Simulation summary

compound	space group	case	method	result
Cu2SiSe3	Imm2	-	DFT-HSE06	average volume per atom 21.0 Å^3/atom
YCuSSe	Cmm2	-	DFT-HSE06	ΔHf -1.50 eV atom⁻¹
Nowotny–Juza lithium zinc nitride	-	-	PET-MAD-S 1.6 (machine-learned potential)	direction-averaged lattice contribution to the thermal conductivity at 300 K 16.01 W/(m·K); mean κ_lat of the monoisotopic crystal at T = 300 K 19.02 W/(m·K)
Mo2IrSi3	P4/mmm	biaxially strained by +3% in the (110) plane	DFT-PBEsol	average volume per atom 13.8 Å^3/atom